Computed values

AlN(10-10) with every surface Al capped by one NH2 and every surface N by one H, reaction N-AlMeCl* + H → N-AlCl* + CH4 (ligand's removal by a hydrogen atom; following N-H* + AlMe2Cl → N-AlMeCl* + CH4; the grafted Al is bonded to one N and one NH2 of the surface), computational cell spanning 0.93 nm^2 | rev-vdW-DF2//r2SCAN+rVV10 (remark: not checked against measurements) | adsorption energy E_ads of the reactant (negative = exothermic): -0.12 eV | energy of the separated products relative to the separated reactants: -1.41 eV | ΔE_rxn from separated reactants to products still adsorbed on the surface: -1.55 eV | desorption energy of the gas-phase product: 0.14 eV
amorphous SiO2 surface with an OH density of 4.1 nm⁻², etch step (*O)3SiF + HF(g) → (*O)2SiF2 + *OH (HF breaking the Si-O back bond), initial bond lengths at one Si site: Si–F 1.59 Å, Si–O 1.60, 1.63, 1.63 Å, cell area 1.45 nm² | r2SCAN+rVV10 (remark: not checked against measurements; one patch of a glass that a learned potential made; one site of one small amorphous model; the reference surface relaxed to a lower form; the surface is metastable, as it has a lower form) | E_ads before reaction (negative = bound): -0.69 eV